With PBEsol ΔSCF on r2SCAN+rVV10 geometries, we obtain for a Si atom (in SiH3; bonded to 3 H, and to O of the surface) of the adsorbed product of the step O-H* + SiH3(NiPr2) → O-SiH3* + HNiPr2 on hydroxylated m-HfO2(-111) with 2.3 terminal OH, 2.3 bridging OH and 2.3 H2O per nm² (at a coverage of 0.76/nm²) (remark: not checked against measurements; the product may have lower forms) a Si 2p3/2 XPS chemical shift vs. the Si atom bonded to 3 H and N in the free SiH3(NiPr2) molecule of -0.39 eV.

With r2SCAN ΔSCF on r2SCAN+rVV10 geometries, we obtain for a Si atom (bonded to 4 Cl, and to O of the surface) of intact adsorbed SiCl4 on bare monoclinic ZrO2(-111) (coverage 0.75 per nm²) (remark: not checked against measurements; at best metastable, as a reacted form is lower) a Si 2p3/2 core-level shift with respect to Si bound to 4 Cl atoms in gaseous SiCl4 of -2.05 eV, an initial-state Si 2p3/2 chemical shift referenced to Si bonded to 4 Cl atoms in the free SiCl4 molecule of -0.66 eV and a final-state contribution to the Si 2p3/2 core-level shift relative to Si bonded to 4 Cl in gas-phase SiCl4 of -1.39 eV.

Calculations on a Si atom (in Cl2HSi; bonded to H and 2 Cl, and to O of the surface) of reacted SiH2Cl2 (split into Cl2H2OSi (with OH from the slab, with no bond to the surface) and H (on Ge)) on Ge(100)-2×1 surface saturated with H–Ge–Ge–OH dimers, all oriented the same way within a row (at a coverage of 0.78/nm²) with HSE06 ΔSCF on r2SCAN+rVV10 geometries (remark: not checked against measurements; other products may be lower) yield a Si 2p3/2 CLS (reference: Si bonded to 2 H and 2 Cl in SiH2Cl2 gas) of -1.12 eV.

Calculations on a Si atom (bonded to H and 3 C) of intact adsorbed SiHMe3 on clean p(2×2)-reconstructed Si0.5Ge0.5(100) surface with asymmetric dimers (at a coverage of 0.82/nm²) with r2SCAN ΔSCF on r2SCAN+rVV10 geometries (remark: not checked against measurements; one random arrangement of the alloy; less sure, as electrons probably drifted into a level that the hole pulls down) yield a core-level Si 2p3/2 binding-energy shift (relative to Si bonded to H and 3 C in gaseous SiHMe3) of -0.14 eV and a final-state (screening) part of the Si 2p3/2 shift (relative to Si bonded to H and 3 C in gaseous SiHMe3) of -2.18 eV.

Calculations on a Si atom (in SiH3; bonded to 3 H, and to 3 Co of the surface) of the adsorbed product of the step SiH3(NiPr2) → SiH3* + NiPr2* on pristine cobalt (0001) substrate (at a coverage of 1.19/nm²) with r2SCAN ΔSCF on r2SCAN+rVV10 geometries (remark: not checked against measurements; the product may have lower forms) yield a vacuum-referenced Si 2p3/2 BE shift (adsorbate-free substrate's work function added) from the gas-phase SiH3(NiPr2) value for Si with bonds to 3 H and N of -1.74 eV, an initial-state part of the Si 2p3/2 shift (relative to Si bonded to 3 H and N in gaseous SiH3(NiPr2), after adding the adsorbate-free surface's work function) of 1.58 eV and a final-state (screening) part of the Si 2p3/2 shift (relative to Si bonded to 3 H and N in gaseous SiH3(NiPr2), after adding the adsorbate-free surface's work function) of -3.32 eV.

With r2SCAN ΔSCF on r2SCAN+rVV10 geometries, we obtain for a Si atom (in a molecule with no bond to the surface; bonded to 4 O) of intact adsorbed Si(OEt)4 on hydroxylated α-Al2O3(0001) (15.3 bridging OH/nm²) (at a coverage of 0.73/nm²) (remark: not checked against measurements) a core-level Si 2p3/2 binding-energy shift (relative to Si bonded to 4 O in gaseous Si(OEt)4) of -0.45 eV, an initial-state part of the Si 2p3/2 shift (relative to Si bonded to 4 O in gaseous Si(OEt)4) of 0.27 eV and a final-state (screening) part of the Si 2p3/2 shift (relative to Si bonded to 4 O in gaseous Si(OEt)4) of -0.72 eV.

Calculations on a Si atom (in SiH3; bonded to 3 H, and to O of the surface) of the adsorbed product of the step O-H* + SiH3(NiPr2) → O-SiH3* + HNiPr2 on TiN(111), with a full layer of O in the places of the next N, and H on one O in three (coverage 1.08 per nm²) with r2SCAN ΔSCF on r2SCAN+rVV10 geometries (remark: not checked against measurements; an idealized termination; the product may have lower forms) yield a vacuum-referenced Si 2p3/2 BE shift (adsorbate-free substrate's work function added) from the gas-phase SiH3(NiPr2) value for Si with bonds to 3 H and N of -1.21 eV, an initial-state part of the Si 2p3/2 shift (relative to Si bonded to 3 H and N in gaseous SiH3(NiPr2), after adding the adsorbate-free surface's work function) of 0.38 eV and a final-state (screening) part of the Si 2p3/2 shift (relative to Si bonded to 3 H and N in gaseous SiH3(NiPr2), after adding the adsorbate-free surface's work function) of -1.59 eV.

With PBEsol ΔSCF on r2SCAN+rVV10 geometries, we obtain for a Si atom (bonded to 4 Br, and to O and Ir of the surface) of intact adsorbed SiBr4 on Ir(111) with one fcc-bound O atom per four top-layer Ir atoms (2×2 periodicity) (at a coverage of 0.98/nm²) (remark: not checked against measurements; at best metastable, as a reacted form is lower) an EB(Si 2p3/2) + Φ(adsorbate-free surface) − EB(Si 2p3/2 of Si bonded to 4 Br in gas-phase SiBr4) of -2.41 eV.

With PBEsol ΔSCF on r2SCAN+rVV10 geometries, we obtain for a Si atom (bonded to 4 F, and to N and Ta of the surface) of intact adsorbed SiF4 on structurally distorted (100)-oriented cubic TaN with a bare surface (at a coverage of 0.65/nm²) (remark: not checked against measurements; the thin slab distorts; the surface is metastable, as it has a lower form; partly dissociated, with a bond stretched by over 18%; the slab is probably too thin, so it may be 0.4 eV off) an EB(Si 2p3/2) + Φ(adsorbate-free surface) − EB(Si 2p3/2 of Si bonded to 4 F in gas-phase SiF4) of -5.66 eV.

Calculations on a Si atom (in SiH2; bonded to 2 H, and to 2 O of the surface) of the adsorbed product of the step SiH3* → SiH2* + H* (earlier: SiH3(NiPr2) dissociates at its bond to NiPr2) on bare wurtzite ZnO(10-10) surface (at a coverage of 0.75/nm²) with r2SCAN ΔSCF on r2SCAN+rVV10 geometries (remark: not checked against measurements; the product may have lower forms) yield a Si 2p3/2 XPS chemical shift vs. the Si atom bonded to 3 H and N in the free SiH3(NiPr2) molecule of 0.10 eV, an initial-state contribution to the Si 2p3/2 core-level shift relative to Si bonded to 3 H and N in gaseous SiH3(NiPr2) of 1.38 eV and a Si 2p3/2 core-level shift, final-state (screening) term, referenced to Si bound to 3 H and N in gaseous SiH3(NiPr2) of -1.28 eV.

Calculations on a Si atom (bonded to 2 H, and to 3 W of the surface) of intact adsorbed Si2H6 on bare W(110) (coverage 0.88 per nm²) with RPBE ΔSCF on r2SCAN+rVV10 geometries (remark: not checked against measurements; partly dissociated, with a bond stretched by over 18%; at best metastable, as a reacted form is lower) yield an EB(Si 2p3/2) + Φ(adsorbate-free surface) − EB(Si 2p3/2, Si bonded to 3 H and Si in Si2H6 gas) of -1.93 eV.

With RPBE ΔSCF on r2SCAN+rVV10 geometries, we obtain for a Si atom (bonded to 4 O) of intact adsorbed Si(OMe)4 on pristine copper (111) substrate (at a coverage of 1.14/nm²) (remark: not checked against measurements; the hole is probably overscreened in this small cell) a core-level Si 2p3/2 binding-energy shift (relative to Si bonded to 4 O in gaseous Si(OMe)4, after adding the adsorbate-free surface's work function) of -0.05 eV.

With PBEsol ΔSCF on r2SCAN+rVV10 geometries, we obtain for a Si atom (bonded to H and 3 N) of intact adsorbed SiH(NMe2)3 on clean anatase TiO2(101) surface (at a coverage of 0.86/nm²) (remark: not checked against measurements; at best metastable, as a reacted form is lower) a Si 2p3/2 binding energy shift referenced to Si bonded to H and 3 N in gaseous SiH(NMe2)3 of 1.03 eV.

Calculations on a Si atom (bonded to 3 C and Cl) of intact adsorbed SiMe3Cl on clean h-La2O3(0001) surface (at a coverage of 0.83/nm²) with PBEsol ΔSCF on r2SCAN+rVV10 geometries (remark: not checked against measurements; at best metastable, as a reacted form is lower; a little less sure, as it converged slowly) yield a ΔBE(Si 2p3/2) vs. Si bonded to 3 C and 1 Cl in Me3SiCl(g) of -0.57 eV.

Calculations on a Si atom (in C6H16NSi; bonded to 2 H and N, and to N of the surface) of reacted SiH3(NiPr2) (split into C6H16NSi (on Al and N) and H (on Al)) on clean (10-10)-oriented AlN surface (at a coverage of 1.08/nm²) with r2SCAN ΔSCF on r2SCAN+rVV10 geometries (remark: not checked against measurements; other products may be lower) yield a Si 2p3/2 XPS chemical shift vs. the Si atom bonded to 3 H and N in the free SiH3(NiPr2) molecule of 0.06 eV, an initial-state contribution to the Si 2p3/2 core-level shift relative to Si bonded to 3 H and N in gaseous SiH3(NiPr2) of 1.47 eV and a Si 2p3/2 core-level shift, final-state (screening) term, referenced to Si bound to 3 H and N in gaseous SiH3(NiPr2) of -1.41 eV.

With RPBE ΔSCF on r2SCAN+rVV10 geometries, we obtain for a Si atom (in SiH; bonded to H, and to 4 Ta of the surface) of reacted SiH2Cl2 (split into SiH (on Ta), H (on Ta) and 2 × Cl (on Ta)) on pristine tantalum (110) substrate (at a coverage of 0.81/nm²) (remark: not checked against measurements; other products may be lower) a vacuum-referenced Si 2p3/2 binding-energy shift (work function of the adsorbate-free surface added) vs. gas-phase SiH2Cl2 (Si bonded to 2 H and 2 Cl) of -5.76 eV.

With r2SCAN ΔSCF on r2SCAN+rVV10 geometries, we obtain for a Si atom (bonded to 4 I, and to Si of the surface) of intact adsorbed SiI4 on Si-terminated bare CoSi2(111) surface (outermost trilayer Si-Co-Si) (at a coverage of 0.91/nm²) (remark: not checked against measurements; at best metastable, as a reacted form is lower) an EB(Si 2p3/2) + Φ(adsorbate-free surface) − EB(Si 2p3/2 of Si bonded to 4 I in gas-phase SiI4) of -2.63 eV, an initial-state Si 2p3/2 binding energy shift (vs. Si bound to 4 I in gaseous SiI4, work function of the adsorbate-free surface added) of -0.13 eV and a final-state (FS) term of the Si 2p3/2 CLS (ref. Si bound to 4 I in SiI4 gas, adsorbate-free surface WF added) of -2.50 eV.

With PBEsol ΔSCF on r2SCAN+rVV10 geometries, we obtain for a Si atom (in ClH2Si; bonded to 2 H and Cl, and to Pt of the surface) of the adsorbed product of the step SiH2Cl2 → SiH2Cl* + Cl* on pristine platinum (111) substrate (at a coverage of 0.94/nm²) (remark: not checked against measurements; the program warned about the relaxation's electronic state; the product may have lower forms) a vacuum-referenced Si 2p3/2 binding-energy shift (work function of the adsorbate-free surface added) vs. gas-phase SiH2Cl2 (Si bonded to 2 H and 2 Cl) of -2.75 eV.

With HSE06 ΔSCF on r2SCAN+rVV10 geometries, we obtain for a Si atom (in H2ISi; bonded to 2 H and I, and to N of the surface) of reacted SiH2I2 (split into H2ISi (on Ga and N) and I (on Ga)) on clean (10-10)-oriented GaN surface (at a coverage of 1.01/nm²) (remark: not checked against measurements; other products may be lower) a Si 2p3/2 CLS (reference: Si bonded to 2 H and 2 I in SiH2I2 gas) of -1.55 eV.

With r2SCAN ΔSCF on r2SCAN+rVV10 geometries, we obtain for a Si atom (in C8H19N2Si; bonded to H and 2 N, and to N of the surface) of reacted SiH2(NHtBu)2 (split into C8H19N2Si (on N and Si), H (on Si) and 2 × H (on N)) on bare β-Si3N4(0001) (coverage 0.67 per nm²) (remark: not checked against measurements; the surface is metastable, as it has a lower form; other products may be lower) a core-level Si 2p3/2 binding-energy shift (relative to Si bonded to 2 H and 2 N in gaseous SiH2(NHtBu)2) of 0.83 eV, an initial-state part of the Si 2p3/2 shift (relative to Si bonded to 2 H and 2 N in gaseous SiH2(NHtBu)2) of 2.33 eV and a final-state (screening) part of the Si 2p3/2 shift (relative to Si bonded to 2 H and 2 N in gaseous SiH2(NHtBu)2) of -1.50 eV.

Calculations on a Si atom (bonded to H and 3 Cl) of intact adsorbed SiHCl3 on bare Rh(111) (coverage 1.01 per nm²) with RPBE ΔSCF on r2SCAN+rVV10 geometries (remark: not checked against measurements; at best metastable, as a reacted form is lower) yield a ΔBE(Si 2p3/2) vs. Si bonded to H and 3 Cl in SiHCl3(g) (adsorbate-free surface work function added) of -1.51 eV.

Calculations on a Si atom (in SiH2; bonded to 2 H, and to 2 O of the surface) of reacted SiH2I2 (split into SiH2 (on O) and 2 × I (on Ga)) on pristine β-Ga2O3(010) (at a coverage of 0.73/nm²) with HSE06 ΔSCF on r2SCAN+rVV10 geometries (remark: not checked against measurements; the surface is metastable, as it has a lower form; other products may be lower) yield a Si 2p3/2 CLS (reference: Si bonded to 2 H and 2 I in SiH2I2 gas) of 0.03 eV.

With HSE06 ΔSCF on r2SCAN+rVV10 geometries, we obtain for a Si atom (in CH4Si; bonded to H and C, and to 2 O of the surface) of the adsorbed product of the step O-H* + O-SiH2Me* → (O)2SiHMe* + H2 (earlier: SiH3Me binds at O-H and loses H as H2) on amorphous SiO2 with 4.1 OH groups/nm² (at a coverage of 0.69/nm²) (remark: not checked against measurements; one small patch, and a learned potential made the glass; the surface is metastable, as it has a lower form; the product may have lower forms) a core-level Si 2p3/2 binding-energy shift (relative to Si bonded to 3 H and C in gaseous SiH3Me) of 1.30 eV.

Calculations on a Si atom (in C3H7Si; bonded to 3 C, and to 4 Ti of the surface) of reacted SiMe3Cl (split into C3H7Si (on Ti), 2 × H (on Ti) and Cl (on Ti)) on bare Ti(0001) (coverage 0.84 per nm²) with RPBE ΔSCF on r2SCAN+rVV10 geometries (remark: not checked against measurements; other products may be lower) yield a work-function-corrected Si 2p3/2 BE shift (adsorbate-free surface Φ added) relative to Si bonded to 3 C and Cl in gas-phase TMSCl of -2.49 eV.

With PBEsol ΔSCF on r2SCAN+rVV10 geometries, we obtain for a Si atom (bonded to 2 N and 2 C) of intact adsorbed SiMe2(NMe2)2 on pristine aluminum (111) substrate (at a coverage of 0.91/nm²) (remark: not checked against measurements; the hole is probably overscreened in this small cell) a core-level Si 2p3/2 binding-energy shift (relative to Si bonded to 2 N and 2 C in gaseous SiMe2(NMe2)2, after adding the adsorbate-free surface's work function) of 0.27 eV.

Calculations on a Si atom (in SiH3; bonded to 3 H, and to O of the surface) of the adsorbed product of the step O-H* + SiH3(NiPr2) → O-SiH3* + HNiPr2 on bixbyite-phase Y2O3(111) after hydroxylation, with 3.1 OH/nm² in bridging positions (at a coverage of 0.52/nm²) with HSE06 ΔSCF on r2SCAN+rVV10 geometries (remark: not checked against measurements; the product may have lower forms) yield a Si 2p3/2 XPS chemical shift vs. the Si atom bonded to 3 H and N in the free SiH3(NiPr2) molecule of -0.81 eV.

With r2SCAN ΔSCF on r2SCAN+rVV10 geometries, we obtain for a Si atom (bonded to 3 Cl and Si) of intact adsorbed Si2Cl6 on Si(100)-2×1 surface saturated with H–Si–Si–NH2 dimers, all oriented the same way within a row (at a coverage of 0.85/nm²) (remark: not checked against measurements) a BE(Si 2p3/2) − BE(Si 2p3/2, Si bonded to 3 Cl and Si in Si2Cl6 gas) of -2.84 eV, a Si 2p3/2 BE shift due to initial-state effects (ref. Si bound to 3 Cl and Si in Si2Cl6 vapour) of -1.75 eV and a Si 2p3/2 final-state shift vs. Si with 3 Cl and one Si as nearest neighbors in Si2Cl6 vapor of -1.09 eV.

With PBEsol ΔSCF on r2SCAN+rVV10 geometries, we obtain for a Si atom (bonded to 2 F and H, and to 3 Ru of the surface) of intact adsorbed SiF2 on H/Ru(0001) (1 ML, fcc hollow) (at a coverage of 0.99/nm²) (remark: not checked against measurements; a bond of the surface opens) an EB(Si 2p3/2) + Φ(adsorbate-free surface) − EB(Si 2p3/2 of Si bonded to 2 F in gas-phase SiF2) of -4.01 eV.